Computed values

r²SCAN+D4 gives Na2ZnGe2Se6 (I4/mcm) a heat of formation of -0.73 eV per atom.